Q: What does r²SCAN give for Ag substituting for Pt in PtPdCuSn (space group I-4m2) (1 in 8)?
A: The lattice parameter a is 4.081 Å, the unit-cell edge length c is 7.459 Å, the average nearest-neighbor distance at the 12-coordinate dopant site is 2.822 Å and the relative change in mean atomic volume is 0.698 %.

Task: estimate the PBEsol+SOC result for a Fe substitutional on Ru (FeRu) in RuNaF₆ (space group R3̄) (1 in 4) (remark: doubtful).
Answer: net magnetic moment of the simulation cell (spin only) 5.97 Bohr magnetons, highest spin moment of any atom 2.269 Bohr magnetons and largest magnitude of the atomic orbital moment μ_L 0.041 Bohr magnetons